Calculated properties

| compound | space group | case | functional | WF [eV] |
|---|---|---|---|---|
| MoReS4 | C2/m | sheet, layer number N = 1 | PBE+D3(BJ) | 4.5 |